First-principles data

With HSE12s, we obtain for La₄PTe₃ in I4/mmm a calculated electronic band gap of 0.0 eV.